First-principles data

According to DFT-HSE06, nickel incorporated on the gallium sublattice (Ni_Ga) in β-gallium(III) oxide (C2/m, no. 12) (charge -1, spin 1, on the Ga site with 6 O at a mean 2.00 Å, about Cs symmetry, nucleus: O with 3 Ga at 1.84 to 2.03 Å and 1 Ni at 2.13 Å, 2.13 Å from the atom with the most spin, mean of 2 alike) has a principal component of A(¹⁷O) with the smallest absolute value of -15.1 MHz, a ¹⁷O A-tensor eigenvalue of intermediate magnitude of -15.1 MHz, a ¹⁷O principal hyperfine coupling constant (largest in magnitude) of -26.9 MHz and a core spin-polarisation contribution to A_iso(¹⁷O) of 2.39 MHz.
At the r²SCAN+rVV10 on rescaled PBEsol geometries level, the (501) face of Cu (copper) (Fm-3m, no. 225) (stepped surface with (100) terraces, unreconstructed) (remark: not checked against measurements) shows an E_surf of 2.12 J/m². Measurements on Cu (fcc, Fm-3m) find a mean surface energy of 1.7 J/m².
At the RPBE//r²SCAN+rVV10 level, the reaction Zr* + 4 F* + 2 Zn(C2H5)2(g) → Zr vacancy + ZrF2(C2H5)2(g) + 2 ZnF(C2H5)(g) at a top Zr atom (originally bonded to already come out onto the surface, 6.4 Å from its site, and has 6 F) on fluorinated monoclinic ZrO2(-111) surface at a F coverage of 18.0 nm⁻² (after surface restructuring, in a cell of 1.33 nm²) (remark: r2SCAN+rVV10 missed its lab check on which materials etch; the surface has many rebuilt forms, and lower ones may exist; the surface is metastable, as it has a lower form) shows a ΔE_overall per atom removed of 3.43 eV.
According to DFT-PBEsol, the band of the umbrella of CH3 bonded to C (2 modes per cell) at the reacting site after the step O-H* + O-Hf(NEtMe)3* → (O)2Hf(NEtMe)2* + HNEtMe (earlier: Hf(NEtMe)4 binds at O-H and loses NEtMe as HNEtMe) on amorphous SiO2 surface with 4.1 OH groups per nm² (cell area 1.5 nm²) (remark: such values missed their lab check in r2SCAN+rVV10; one small patch, and a learned potential made the glass; the product may have lower forms) has an intensity-weighted average harmonic wavenumber of 1330 cm^-1.